Calculated properties

aluminum tantalate (110) surface in I41md, slab thickness = 6.9 Å | vdW-DF-C09 (remark: doubtful: it includes the strain energy of another functional's geometry) | surface energy γ: 1.64 J/m^2
FeCoTe2 in Imm2, (100) surface, 9.8 Å film | PBEsol | surface energy γ: 0.82 J/m^2
Ag2CuSn in Pmmn, (100) surface, 4.7 Å film | PBE | surface energy γ: 0.63 J/m^2
epsilon-Cu3Sn (100) surface in Pmmn, slab thickness = 8.5 Å | PBE (remark: doubtful: it includes the strain energy of another functional's geometry) | surface energy γ: 0.77 J/m^2
hcp cesium (0001) surface, slab thickness = 17.6 Å | CHGNet 0.3.0 (machine-learned potential) | surface energy γ: 0.01 J/m^2
NaCl-type holmium nitride (001) surface, slab thickness = 4.8 Å | MACE-MPA-0 (machine-learned potential) | surface energy γ: 0.90 J/m^2
barium disilicide (11-20) surface in P6/mmm, slab thickness = 10.2 Å | LDA | surface energy γ: 0.57 J/m^2
TaGe2 in P6222, (0001) surface, 6.8 Å film | PBE | surface energy γ: 1.73 J/m^2
marcasite-type iron diselenide (100) surface in Pnnm, slab thickness = 16.5 Å | r2SCAN | surface energy γ: 1.73 J/m^2
alpha-GeTe in R3m, (11-20) surface, 12.7 Å film | PBE | surface energy γ: 0.23 J/m^2
lithium thiophosphate (100) surface in I-42m, slab thickness = 8.3 Å | r2SCAN+rVV10 | surface energy γ: 0.65 J/m^2
CaZnF4 (001) surface in I41/a, slab thickness = 11.2 Å | PBE | surface energy γ: 0.40 J/m^2
Pd in Fm-3m, (111) surface, 13.4 Å film | PBEsol | surface energy γ: 1.76 J/m^2 [experiment: Pd (fcc, Fm-3m): mean surface energy 2.1 J/m²]
NiTeSe (11-20) surface in P3m1, slab thickness = 9.2 Å | MACE-MPA-0 (machine-learned potential) | surface energy γ: 0.58 J/m^2
MoRh (11-20) surface in P-6m2, slab thickness = 5.5 Å | PBEsol | surface energy γ: 2.94 J/m^2
Ga2AlAs3 (010) surface in Imm2, slab thickness = 12.1 Å | PBE (remark: doubtful: it includes the strain energy of another functional's geometry) | surface energy γ: 0.55 J/m^2
thorium (110) surface in Fm-3m, slab thickness = 8.8 Å | PET-OMat-S (machine-learned potential) | surface energy γ: 1.13 J/m^2
dicalcium nitride (11-20) surface in R-3m, slab thickness = 3.6 Å | PET-OMAD-S (machine-learned potential) | surface energy γ: 0.51 J/m^2
SrCu2O3 (100) surface in Cmmm, slab thickness = 7.8 Å | PBEsol | surface energy γ: 0.89 J/m^2
Cd2Mn3Te5 (11-20) surface in R3m, slab thickness = 4.5 Å | PET-OMat-S (machine-learned potential) (remark: not the ground state) | surface energy γ: 0.23 J/m^2
In3Al3P3Sb2As (10-10) surface in P31m, slab thickness = 18.9 Å | r2SCAN | surface energy γ: 0.30 J/m^2
2H Cu3Al martensite (100) surface, slab thickness = 6.4 Å | SevenNet-0 (machine-learned potential) | surface energy γ: 1.18 J/m^2
B33 ZrNi in Cmcm, (010) surface, 4.9 Å film | EAM (force field) | surface energy γ: 2.04 J/m^2
Sc2YN3 (10-10) surface in P-3m1, slab thickness = 8.5 Å | PBEsol | surface energy γ: 3.14 J/m^2